r2SCAN+SOC run on Ti2Nb2Co [I4/mmm] finished: magnetic anisotropy constant K = -0.081 MJ/m³, magnetocrystalline anisotropy energy = -0.040 meV per magnetic atom
r2SCAN+SOC run on Fe2Rh3Al [Cmmm] finished: magnetic anisotropy constant K = 0.30 MJ/m³, magnetocrystalline anisotropy energy = 0.074 meV per magnetic atom, anisotropy field = 0.58 T, magnetic hardness parameter κ = 0.47, upper limit of the energy product = 327 kJ/m³
r2SCAN+SOC run on Zr8Mn [I4/mmm] finished: magnetic anisotropy constant K = -0.092 MJ/m³, magnetocrystalline anisotropy energy = -0.12 meV per magnetic atom
r2SCAN+SOC run on Mn2CoZn [P4mm] finished: magnetic anisotropy constant K = -0.83 MJ/m³, magnetocrystalline anisotropy energy = -0.090 meV per magnetic atom
r2SCAN+SOC run on Zr2CoZn [P4/mmm] finished: magnetic anisotropy constant K = 0.072 MJ/m³, magnetocrystalline anisotropy energy = 0.031 meV per magnetic atom
r2SCAN+SOC run on LiFe6Ge6 [P6/mmm] finished: magnetic anisotropy constant K = -0.45 MJ/m³, magnetocrystalline anisotropy energy = -0.083 meV per magnetic atom
r2SCAN+SOC run on YFeAl [Imma] finished: magnetic anisotropy constant K = 0.13 MJ/m³, magnetocrystalline anisotropy energy = 0.046 meV per magnetic atom
r2SCAN+SOC run on Zr2Fe5B4 [Fmmm] finished: magnetic anisotropy constant K = 0.79 MJ/m³, magnetocrystalline anisotropy energy = 0.12 meV per magnetic atom, anisotropy field = 4.9 T, magnetic hardness parameter κ = 2.46, upper limit of the energy product = 33 kJ/m³